Calculated properties

| Formula | Space group | Case | Theory | E_form [eV/atom] | measured |
|---|---|---|---|---|---|
| HeK2SiF6 | Fm-3m | - | r2SCAN+rVV10 | -3.10 | - |
| Ta4NiBe | I422 | - | r2SCAN | -0.20 | - |
| ZrBr | C2/m | - | PBE | -0.87 | - |
| U2N3 | P-3m1 | - | r2SCAN | -1.64 | U2N3 (Ia-3): formation enthalpy -169.4 kcal/mol (298 K, dissociation pressure) |
| La2AlVO6 | P21/c | - | r2SCAN | -3.44 | - |
| Na3As-type Li3P | - | - | PBE | -0.72 | - |
| Bi2O(SO4)Cl2 | C2/c | - | r2SCAN | -1.34 | - |
| Ge2P2S6 | P21/c | - | r2SCAN+D4 | -0.28 | - |
| KGaO2 | Ima2 | - | r2SCAN | -2.02 | - |
| Hg2FePd3Se6 | P-3m1 | - | r2SCAN | -0.35 | - |
| Zr5Sn2Te2S10 | Pm | no spin | r2SCAN+rVV10 | -1.41 | - |
| Ti3SnC | Pm-3m | - | r2SCAN | -0.64 | - |